Computed values

When CsKBrI (No. 160) is calculated with MS2 (remark: doubtful), the hole effective mass (harmonic mean over directions) is 1.746 m0.
When MgAg$_{2}$GeSe$_{4}$ (No. 82) is calculated with PET-MAD-S 1.6 (machine-learned potential), the lowest zone-centre optic mode frequency (negative when imaginary) is 22.69 cm^-1.